Simulation summary

4H-SiC/SiO2 heterostructure formed on the polar faces (model no. 2), C atom (bonded to 4 Si at 1.89 to 1.94 Å; 1.9 Å from the defect's centre; 1.3 Å into the 4H-SiC from the interface at the Si face (0001) of 4H-SiC) at a Si dangling bond (backed by three C) (charge 0; spin moment 1 μB; 0.8 Å into the 4H-SiC from the interface at the Si face (0001) of 4H-SiC) in a stack; HSE06 (remark: one small model of the interface); net charge on C from ground-state IAO population analysis -1.06 e